Computed values

r2SCAN+SOC gives YbAl2Ge2(0001) surface (P-3m1) (13.5 Å film) a work function of 4.1 eV.
r2SCAN predicts that IrCoNi2Al4(100) surface (I4mm) (8.0 Å film) has a mean distance to the nearest neighbour of 2.443 Å, a distance between the film's outermost nuclei of 6.296 Å and a shortest distance between two atoms of 2.370 Å.